Calculated properties

[PBEsol ΔSCF on r2SCAN+rVV10 geometries] hydroxylated monoclinic HfO2(-111), with 2.3 terminal OH and 2.3 bridging OH per nm², Hf atom (in C9H17HfN2O3; bonded to 2 N and 5 C, and to 2 O of the surface) of the adsorbed product of the step O-Hf(C5H5)(NMe2)2* + O3 → O-Hf(C5H5)(NMe2)(NMeCH2-OOOH)* (earlier: HfCp(NMe2)3 binds at O-H and loses NMe2 as HNMe2), coverage 0.76 per nm² (remark: its lab check passed, but had no case like this; the product may have lower forms; less sure for a transition metal in a compound): binding energy offset of the hafnium 4f7/2 photoemission peak from the substrate's own peak = -0.08 eV